Calculated properties

Crystal & Symmetry & Method & B$_{0}$ [GPa] \\
\hline
tetragonal IrNiCu$_{4}$ & #123 & SevenNet-l3i5 (machine-learned potential) & 178 \\
tetragonal Sr$_{2}$CaSbCl$_{3}$ & #123 & DFT (PBEsol) & 31 \\